At the r2SCAN+rVV10 level, α-PbO2-type TiO2 with 1 Sc and 1 Sb both substituting for Ti per 16 formula units (most stable arrangement identified, P1 cell fully relaxed at 0 GPa) (remark: not checked against measurements; the α-PbO2-type cell's phonons weren't tested) shows a shortest cell length of 4.560 angstrom, an intermediate lattice parameter of 4.923 angstrom, a lattice constant along the longest crystallographic axis of 5.522 angstrom, a cell volume per formula unit of 30.99 Å³ and a maximum ionic displacement relative to the ideal sites of 0.16 angstrom.